r2SCAN run on HfAuCuZn [F-43m], (110) surface, 6.7 Å film finished: density of states within about 0.2 eV of the Fermi level = 0.589 states/eV per atom
PBEsol run on Co3CuAl4 (110) [P4/mmm], thickness t = 4.0 Å finished: computed band gap = 0.00 eV
SG4 run on Ti5PdSb2 [I4/mcm] finished: density of states within about 0.4 eV of the Fermi level = 1.231 states/eV per atom
rev-vdW-DF2 run on Sc5As2Se2 [Cmce], Y on the Sc site (Y_Sc) (next to 4 As and 2 Se), 1 out of 20 (remark: doubtful: it includes the strain energy of another functional's geometry) finished: substitution energy = 0.48 eV
HSE06+D3 run on MnS6F2 [C2/m], free-standing 2D crystal, thickness 1 layer (remark: not the ground state) finished: largest spin moment on one atom = 4.614 μB
r2SCAN+D3(BJ)-ATM run on Sc2Zr3Zn2 [R3m], Au substituting for Zn (next to 4 Sc, 3 Zn and 4 Zr), 1 in 8 (remark: doubtful: the average over energy may be far from the value at the Fermi level itself, and can even change the other way) finished: density of states within about 0.4 eV of the Fermi level = 0.660 states/eV per atom
r2SCAN run on Pd12Ag3Cu [P4/mmm], neutral Pd monovacancy (V_Pd) (site 2 of 5), 32-atom supercell, referenced to the pure elements finished: formation energy = 1.16 eV
LDA run on Al2GaPAs2 [Imm2] finished: computed band gap = 1.36 eV
PBEsol run on Nb4NiP [P4/mcc] finished: computed band gap = 0.00 eV
PET-MAD-S 1.6 (machine-learned potential) run on Mg2TiCuZn2CdSi2 [Amm2] finished: shear modulus (Hill average) = 42.90 GPa, Young's modulus (Hill average) = 110.7 GPa, highest zone-centre vibration of the computed cell = 318.2 cm⁻¹, energy of mixing from Mg3CuZn2CdSi2 and Ti3CuZn2CdSi2 in the Amm2 structure = -12.54 meV/atom, Poisson's ratio (Hill average) = 0.290, longitudinal speed of sound in a polycrystal = 5.285 km/s
PBEsol run on Ta4Ag7PdCu4 [I4mm] (remark: doubtful) finished: energy of mixing from TaAg2Cu and TaPd2Cu in the P4/mmm structure = -0.938 meV/atom
WC run on ScAl5N6 [P-4m2], neutral H interstitial, 48-atom cell, from the pure elements (remark: doubtful: it includes the strain energy of another functional's geometry) finished: formation energy = 1.52 eV